AlGeSe (space group R-3m), at 300 K / r²SCAN+rVV10 / ω at 50% κph accumulation (100 nm grains) 80 cm^-1 / ω at 90% κph accumulation (100 nm grains) 140 cm^-1
Ca6MnN5 (space group P63/mcm), at 600 K / r²SCAN / ω at 50% κph accumulation (100 nm grains) 88 cm^-1 / ω at 90% κph accumulation (100 nm grains) 246 cm^-1
AlSiAsS (space group P3m1), at 300 K / r²SCAN+rVV10 / ω at 50% κph accumulation (100 nm grains) 94 cm^-1 / ω at 90% κph accumulation (100 nm grains) 165 cm^-1
InTe2Se (space group P21/m), at 300 K / r²SCAN+rVV10 / ω at 50% κph accumulation (100 nm grains) 57 cm^-1 / ω at 90% κph accumulation (100 nm grains) 105 cm^-1
AlN (space group Fm-3m), at 600 K / r²SCAN / ω at 50% κph accumulation (100 nm grains) 332 cm^-1 / ω at 90% κph accumulation (100 nm grains) 549 cm^-1
CaMoN3 (space group C2/m), at 300 K / r²SCAN / ω at 50% κph accumulation (100 nm grains) 102 cm^-1 / ω at 90% κph accumulation (100 nm grains) 250 cm^-1
Sr-åkermanite (Sr2MgSi2O7) (space group P-421m), at 300 K / r²SCAN / ω at 50% κph accumulation (100 nm grains) 69 cm^-1 / ω at 90% κph accumulation (100 nm grains) 384 cm^-1
double perovskite Y2NiRuO6, at 300 K / r²SCAN+U / ω at 50% κph accumulation (100 nm grains) 84 cm^-1 / ω at 90% κph accumulation (100 nm grains) 253 cm^-1
SrPd(SeO3)2 (space group C2/c), at 600 K / r²SCAN / ω at 50% κph accumulation (100 nm grains) 51 cm^-1 / ω at 90% κph accumulation (100 nm grains) 265 cm^-1
Cu2Cr3HfSe8 (space group R-3m), at 600 K / r²SCAN / ω at 50% κph accumulation (100 nm grains) 42 cm^-1 / ω at 90% κph accumulation (100 nm grains) 119 cm^-1
SrO2 (space group C2/c), at 300 K / r²SCAN / ω at 50% κph accumulation (100 nm grains) 87 cm^-1 / ω at 90% κph accumulation (100 nm grains) 178 cm^-1
AuGeSiP3 (space group Cm), at 600 K / r²SCAN / ω at 50% κph accumulation (100 nm grains) 74 cm^-1 / ω at 90% κph accumulation (100 nm grains) 187 cm^-1
double perovskite Ca2FeOsO6 (space group P21/c), at 600 K / r²SCAN+U / ω at 50% κph accumulation (100 nm grains) 81 cm^-1 / ω at 90% κph accumulation (100 nm grains) 233 cm^-1
AgHf2TeO8 (space group Cmmm), at 600 K / r²SCAN / ω at 50% κph accumulation (100 nm grains) 95 cm^-1 / ω at 90% κph accumulation (100 nm grains) 289 cm^-1
Cu2FeAsO6 (space group P1), at 300 K / r²SCAN+U / ω at 50% κph accumulation (100 nm grains) 94 cm^-1 / ω at 90% κph accumulation (100 nm grains) 222 cm^-1
ScSiSe3 (space group R-3), at 600 K / r²SCAN+rVV10 / ω at 50% κph accumulation (100 nm grains) 55 cm^-1 / ω at 90% κph accumulation (100 nm grains) 109 cm^-1
beta-MnO2 (space group P42/mnm), at 300 K / r²SCAN+U / ω at 50% κph accumulation (100 nm grains) 199 cm^-1 / ω at 90% κph accumulation (100 nm grains) 355 cm^-1
BaSr2O3 (space group P-3m1), at 300 K / r²SCAN / ω at 50% κph accumulation (100 nm grains) 83 cm^-1 / ω at 90% κph accumulation (100 nm grains) 254 cm^-1
Gd2TiO5 (space group P21/c), at 600 K / r²SCAN / ω at 50% κph accumulation (100 nm grains) 53 cm^-1 / ω at 90% κph accumulation (100 nm grains) 321 cm^-1
CuNiF4 (space group P21/c), at 300 K / r²SCAN+U / ω at 50% κph accumulation (100 nm grains) 90 cm^-1 / ω at 90% κph accumulation (100 nm grains) 214 cm^-1
Ru2Sb3P (space group Pm), at 600 K / r²SCAN / ω at 50% κph accumulation (100 nm grains) 90 cm^-1 / ω at 90% κph accumulation (100 nm grains) 166 cm^-1
Y3ScO6 (space group Cmc21), at 600 K / r²SCAN / ω at 50% κph accumulation (100 nm grains) 74 cm^-1 / ω at 90% κph accumulation (100 nm grains) 261 cm^-1
AgInSiSe4 (space group I-4), at 600 K / r²SCAN+rVV10 / ω at 50% κph accumulation (100 nm grains) 29 cm^-1 / ω at 90% κph accumulation (100 nm grains) 61 cm^-1
Mg4SnSi (space group R-3m), at 600 K / r²SCAN / ω at 50% κph accumulation (100 nm grains) 76 cm^-1 / ω at 90% κph accumulation (100 nm grains) 216 cm^-1
MnInGaS4 (space group R3m), at 300 K / r²SCAN+rVV10 / ω at 50% κph accumulation (100 nm grains) 65 cm^-1 / ω at 90% κph accumulation (100 nm grains) 120 cm^-1
ZrGeO4 (space group I41/amd), at 300 K / r²SCAN / ω at 50% κph accumulation (100 nm grains) 120 cm^-1 / ω at 90% κph accumulation (100 nm grains) 270 cm^-1
CsCd4P3 (space group P4/mmm), at 300 K / r²SCAN+rVV10 / ω at 50% κph accumulation (100 nm grains) 47 cm^-1 / ω at 90% κph accumulation (100 nm grains) 172 cm^-1
BaCa2F6 (space group C2/m), at 300 K / r²SCAN / ω at 50% κph accumulation (100 nm grains) 66 cm^-1 / ω at 90% κph accumulation (100 nm grains) 250 cm^-1
FeB2 (space group Pnma), at 300 K / r²SCAN / ω at 50% κph accumulation (100 nm grains) 221 cm^-1 / ω at 90% κph accumulation (100 nm grains) 342 cm^-1
Ba3Ir2O9 (space group R-3c), at 600 K / r²SCAN / ω at 50% κph accumulation (100 nm grains) 48 cm^-1 / ω at 90% κph accumulation (100 nm grains) 192 cm^-1
Sr5Te4Se (space group I4/mmm), at 300 K / r²SCAN+rVV10 / ω at 50% κph accumulation (100 nm grains) 63 cm^-1 / ω at 90% κph accumulation (100 nm grains) 103 cm^-1
CuGa2AsS2 (space group I-4m2), at 300 K / r²SCAN / ω at 50% κph accumulation (100 nm grains) 65 cm^-1 / ω at 90% κph accumulation (100 nm grains) 126 cm^-1